First-principles data

| compound | symmetry | functional | mean distance between the rubidium site and the 14 closest atoms [angstrom] |
|---|---|---|---|
| Rb2Cd2SnTe4 | C2/m | r2SCAN | 4.122 |
| monoclinic CsRbLi2Sn2S4 | Cm, monoclinic | PBEsol | 3.776 |